Task: estimate the LDA result for vacancy-compensated P42/nmc ZrO₂ with 12.5 cation% La and 3.12% of the O sites empty (dopants filling adjacent cation layers in sequence, layer normal along c of the polar phase) (no applied stress or strain, modeled with a Zr₂₈La₄O₆₂ cell) (remark: the same calculation in r2SCAN+rVV10 missed its lab check; the tetragonal cell is distorted, and is tetragonal only on average).
Answer: energy relative to the monoclinic phase -60.8 meV per formula unit

Task: estimate the LDA result for Si-doped tetragonal HfO₂ (P42/nmc) with 18.8% of the cation sites substituted (cell and ions relaxed to zero stress, single Hf₂₆Si₆O₆₄ SQS cell) (remark: the same calculation in r2SCAN+rVV10 missed its lab check; the monoclinic phase is strongly distorted; the tetragonal cell is distorted, and is tetragonal only on average).
Answer: energy relative to the monoclinic phase -18.8 meV per formula unit

Task: estimate the LDA result for Sn:ZrO₂ in the antipolar Pbca phase, 37.5 cation% Sn (cell and ions relaxed to zero stress, single Zr₂₀Sn₁₂O₆₄ SQS cell) (remark: not checked against measurements; the monoclinic phase is strongly distorted).
Answer: energy relative to the monoclinic phase 27.3 meV per formula unit

Q: What does GGA-PBEsol give for Si:HfO₂ in the antipolar Pbca phase, 12.5 cation% Si (cell and ions relaxed to zero stress, single Hf₂₈Si₄O₆₄ SQS cell) (remark: not checked against measurements; the monoclinic phase is strongly distorted)?
A: The energy relative to the monoclinic phase is 119.1 meV per formula unit.

Q: What does GGA-PBEsol give for tetragonal (P42/nmc) ZrO2 with Si on 12.5% of the cation sites (stress-free, one quasi-random Zr28Si4O64 cell) (remark: the same calculation in r2SCAN+rVV10 missed its lab check; the monoclinic phase is strongly distorted; a more distorted form of the stress-free monoclinic phase is lower; the tetragonal cell is distorted, and is tetragonal only on average)?
A: The energy relative to the monoclinic phase is -49.2 meV per formula unit.

Q: What does r2SCAN+rVV10 give for tetragonal (P42/nmc) Hf0.5Zr0.5O2 with Ge on 25% of the cation sites (stress-free, one quasi-random Hf12Zr12Ge8O64 cell) (remark: this method missed its lab check; the monoclinic phase is strongly distorted; the tetragonal cell is distorted, and is tetragonal only on average)?
A: The energy relative to the monoclinic phase is -7.7 meV per formula unit.

Q: What does GGA-PBEsol give for Ga/Nb-codoped ZrO₂ in the antipolar Pbca phase, 12.5 cation% Ga and 12.5 cation% Nb (cell and ions relaxed to zero stress, single Zr₂₄Ga₄Nb₄O₆₄ SQS cell) (remark: not checked against measurements)?
A: The energy relative to the monoclinic phase is 68.3 meV per formula unit.

Q: What does r2SCAN+rVV10 give for tetragonal HfO₂ (P42/nmc) with Si on 12.5% of cation sites in a layer-by-layer filling of adjacent cation planes normal to the polar phase's b axis (no applied stress or strain, modeled with a Hf₂₈Si₄O₆₄ cell) (remark: this method missed its lab check; the monoclinic phase is strongly distorted)?
A: The energy relative to the monoclinic phase is -10.1 meV per formula unit.

Q: What does r²SCAN give for antipolar orthorhombic (Pbca) ZrO₂ doped with 18.8 cat.% Nd, charge-compensated by oxygen vacancies on 4.69% of the O sites (cell and ions relaxed to zero stress, single Zr₂₆Nd₆O₆₁ SQS cell) (remark: not checked against measurements)?
A: The energy relative to the monoclinic phase is 2.3 meV per formula unit.

Task: estimate the LDA result for Pbcn-phase HfO₂ with Sn substituting 37.5% of the cations (cell and ions relaxed to zero stress, single Hf₂₀Sn₁₂O₆₄ SQS cell) (remark: not checked against measurements; the monoclinic phase is strongly distorted).
Answer: energy relative to the monoclinic phase 19.6 meV per formula unit

Task: estimate the r²SCAN result for antipolar orthorhombic (Pbca) ZrO2 with Ge on 12.5% of the cation sites, with the dopants filling adjacent cation planes in turn, normal to the polar phase's b axis (stress-free, Zr28Ge4O64 cell) (remark: not checked against measurements; the monoclinic phase is strongly distorted).
Answer: energy relative to the monoclinic phase 95.6 meV per formula unit

Q: What does r²SCAN give for tetragonal (P42/nmc) ZrO2 with Si on 12.5% of the cation sites, with the dopants clustered on neighbouring sites (stress-free, Zr28Si4O64 cell) (remark: the same calculation in r2SCAN+rVV10 missed its lab check; the monoclinic phase is strongly distorted; the tetragonal cell is distorted, and is tetragonal only on average)?
A: The energy relative to the monoclinic phase is -22.3 meV per formula unit.

Task: estimate the HSE06 on r2SCAN+rVV10 geometries result for non-polar orthorhombic (Pbcn) Hf0.5Zr0.5O2 with Si on 18.8% of the cation sites (stress-free, one quasi-random Hf13Zr13Si6O64 cell) (remark: not checked against measurements; the monoclinic phase is strongly distorted).
Answer: energy relative to the monoclinic phase 57.9 meV per formula unit

Task: estimate the HSE06 on r2SCAN+rVV10 geometries result for tetragonal (P42/nmc) Hf₀.₅Zr₀.₅O₂ doped with P on 12.5% of the cation sites and charge-compensating vacancies on 3.12% of the cation sites (cell and ions relaxed to zero stress, single Zr₁₄Hf₁₃P₄O₆₄ SQS cell) (remark: the same calculation in r2SCAN+rVV10 missed its lab check; the tetragonal cell is distorted, and is tetragonal only on average).
Answer: energy relative to the monoclinic phase -43.8 meV per formula unit

Task: estimate the r2SCAN+rVV10 result for tetragonal (P42/nmc) Hf0.5Zr0.5O2 with Al on 9.38% of the cation sites and P on 9.38% of the cation sites (stress-free, one quasi-random Hf13Zr13Al3P3O64 cell) (remark: this method missed its lab check; the tetragonal cell is distorted, and is tetragonal only on average).
Answer: energy relative to the monoclinic phase -83.6 meV per formula unit

Q: What does r²SCAN give for non-polar orthorhombic (Pbcn) HfO2 with Ge on 25% of the cation sites (stress-free, one quasi-random Hf24Ge8O64 cell) (remark: not checked against measurements; the monoclinic phase is strongly distorted)?
A: The energy relative to the monoclinic phase is -0.5 meV per formula unit.